First-principles data

## Mo(OH)* ⟶ Mo* + OH* dissociation on the Si-terminated (112) facet of MoSi$_2$ (tetragonal phase)
optB88-vdW//rev-vdW-DF2 results
remark: the same calculation in rev-vdW-DF2 missed its lab check; the saddle is mainly another motion than the bond's breaking
E$_{TS}$ − E$_{IS}$, with the adsorbed reactant as initial state: 1.25 eV

## Ni(iPr-amd)2 adsorbed on Al/Ni-terminated NiAl(110) precovered with 0.6 iPr-amd per nm², 1.64 nm² cell, iPr-amd: N,N'-diisopropylacetamidinate
rev-vdW-DF2 results
net charge of the adsorbed species by Bader analysis: 0.02 e
work function change upon adsorption, ΔΦ: -0.44 eV
wavenumber of the stiffest harmonic adsorbate mode: 3056 cm⁻¹

## gas-phase dissociative electron attachment e⁻ + HfEtCl → HfCl + C2H5⁻
ωB97M-V//ωB97X-D3(BJ) results
remark: not checked against measurements; the spin-orbit correction may lower a closed shell slightly too much
0 K thermochemical limit for the reaction: 3.15 eV

## hydroxylated (-111) surface of monoclinic ZrO$_2$, with 4.5 bridging OH groups per nm², reaction MoCl5 → MoCl4* + Cl* at a full inhibitor layer of acetylacetone (enol) (bound by Hacac + OH* → C5H7O2* + H2O; 3.0 per nm²), less one molecule per cell,, 1.33 nm² cell, gas at 10 Pa
transition-state theory on optB88-vdW//r2SCAN+rVV10 results
remark: not checked against measurements; an unconfirmed saddle; the product can fall back, so it assumes a further step that takes 1 s; the reference layer relaxed to a lower form; with estimated vibrations
log10 of net reaction events per site per second at 250 °C, disregarding competing reactions: 3.0
log10 of net reaction events per site per second at 400 °C, disregarding competing reactions: -0.8
log10 of net reaction events per site per second at 550 °C, disregarding competing reactions: -3.2

## Cu(iPr-amd) adsorbed on Cu(111), iPr-amd: N,N'-diisopropylacetamidinate
detailed balance with unit sticking on rev-vdW-DF2 results
remark: this method missed its lab check on binding energies
log10 k$_{des}$(200 °C) in s⁻¹: -11.1
log10 k$_{des}$(300 °C) in s⁻¹: -5.8
log10 k$_{des}$(400 °C) in s⁻¹: -2.1

## reaction Co(iPr-amd)2* → Co(CH3CH(CH2)NC(CH3)NCH(CH3)CH3)(iPr-amd)* + H* on Co/Si-terminated CoSi(100), iPr-amd: N,N'-diisopropylacetamidinate
harmonic transition-state theory on optB88-vdW//rev-vdW-DF2 results
remark: the same calculation in rev-vdW-DF2 missed its lab check on barriers; close to its periodic image, so may depend on the cell's size; the barrier may be too low, as DFT didn't follow the whole path
log10 of the forward rate constant in s⁻¹ at 200 °C: 6.7
log10 of the forward rate constant in s⁻¹ at 300 °C: 7.6
log10 of the forward rate constant in s⁻¹ at 400 °C: 8.3

## oxidation of the Si-Si linkage in SiH(SiH$_3$)$_2$-SiH$_3$ (a molecular model of silicon) in aqueous media with Cl$_2$ as the oxidant, 3 further explicit waters, etchant at 1 mol/L, one-step oxidation
ωB97M-V/SMD//B3LYP-D4 results
remark: this method missed its lab check
electronic energy change on forming the reactant complex from the isolated reactants: -25.7 kJ mol⁻¹
electronic energy of the transition state relative to the separated reactants (Si-Cl forms, Si-O forms, Si-Si breaks, Cl-Cl breaks and H transfer): 45.2 kJ/mol
electronic energy of the exit-channel complex relative to the separated-reactant asymptote: -423.9 kJ mol⁻¹

## SiC in F-43m, slip by 1/6[11-2] on (111), in the glide set
LDA on r2SCAN geometries results
remark: not checked against measurements
unstable stacking fault energy γ$_{usf}$ with relaxation only normal to the slip plane: 3009 mJ/m²
γ-surface energy at the full slip vector, atoms relaxed only perpendicular to the slip plane: -0.7 mJ/m²